compound; space group; method; result; experiment
Gd₃YO₆; Ia3̄; HSE06; "largest atomic magnetic moment 6.87 μB; magnetization 0.00 T; E(lowest non-FM order) − E(FM) -3 meV per magnetic atom"; -
arsenic trioxide (As₂O₃); P2₁; HSE06; computed direct gap Eg^dir 4.75 eV; As2O3 (monoclinic, P21/c): band gap = 4.0 eV